DFT results

formula, system, theory, remark, result
SiBr3Cl on the silicon-terminated (021) surface of C49-phase TiSi2 (lattice parameters a < c < b), -, r2SCAN+rVV10//rev-vdW-DF2, the same calculation in rev-vdW-DF2 missed its lab check, "adsorption energy (negative if bound) -0.45 eV; formation energy (against HCl(g), SiH4(g), HBr(g) and H2(g)) -3.62 eV"
"adsorbed NbCl5 on alpha-cristobalite SiO2(101), 4.9 single SiOH/nm²", "coverage 0.61 per nm², intact", HSE06-D3//r2SCAN+rVV10, the same calculation in r2SCAN+rVV10 missed its lab check, adsorption energy (negative if bound) -1.13 eV
Si(100)-(2×1) with one Cl on each dimer atom and adsorbed AlCl3, "coverage 0.85 per nm², intact", rev-vdW-DF2//r2SCAN+rVV10, "not checked against measurements; counts from the monomer, though the vapour can be largely dimers", adsorption energy (negative if bound) -0.41 eV
hexafluorobutadiene adsorbed on bare anatase TiO2(101), "coverage 0.86 per nm², intact", HSE06-D3//r2SCAN+rVV10, "not checked against measurements; at best metastable, as a reacted form is lower in r2SCAN+rVV10", adsorption energy (negative if bound) -0.72 eV
"ZnEt2 adsorbed on hydroxylated monoclinic ZrO2(-111), with 4.5 bridging OH per nm²", "coverage 0.75 per nm², intact", r2SCAN+rVV10, not checked against measurements; a bond of the surface opens, adsorption energy (negative if bound) -1.54 eV
"dicobalt hexacarbonyl tert-butylacetylene adsorbed on hydroxylated α-Al2O3(0001), with 15.3 bridging OH per nm²", "coverage 0.73 per nm², intact", rev-vdW-DF2//r2SCAN+rVV10, not checked against measurements, adsorption energy (negative if bound) -0.91 eV
acetylacetone (enol) adsorbed on amorphous HfO2 with 6.7 F per nm², "coverage 0.84 per nm², intact", r2SCAN+rVV10, "not checked against measurements; one small patch, and a learned potential made the glass; the surface is metastable, as it has a lower form", adsorption energy (negative if bound) -1.71 eV
PhSH adsorbed on bare Mo(110), "coverage 0.89 per nm², intact", vdW-DF2, "the same calculation in r2SCAN+rVV10 missed its lab check; at best metastable, as a reacted form is lower in r2SCAN+rVV10", adsorption energy (negative if bound) -1.23 eV
N2 adsorbed on Si-terminated HfSi(210) (axes b < c < a), -, RPBE//rev-vdW-DF2, the same calculation in rev-vdW-DF2 missed its lab check, adsorption energy (negative if bound) -0.35 eV; formation energy (against NH3(g) and H2(g)) 1.26 eV
NiO/Ni(111) adsorption system, -, r2SCAN+rVV10//rev-vdW-DF2, the same calculation in rev-vdW-DF2 missed its lab check, "adsorption energy (negative if bound) -4.59 eV; formation energy (against Ni(s), H2O(g) and H2(g)) 1.15 eV"
Pt(MeCp)Me3 adsorbed on bare amorphous InGaZnO4, "coverage 0.86 per nm², intact", HSE06-D3//r2SCAN+rVV10, "not checked against measurements; one small patch, and a learned potential made the glass", adsorption energy (negative if bound) -1.53 eV
"AsH3 on a β-Si3N4(0001) substrate with OH and NH areal densities of 6.0 and 6.0 nm⁻², respectively", "coverage 0.67 per nm², intact", rev-vdW-DF2//r2SCAN+rVV10, "not checked against measurements; the surface is metastable, as it has a lower form", adsorption energy (negative if bound) -0.24 eV